Simulation summary

formula	space group	theory	lowest Γ-point phonon frequency excluding acoustic modes (imaginary reported as negative) [1/cm]
intermetallic TaPt₂Ni	#139	SevenNet-l3i5 (machine-learned potential)	86.06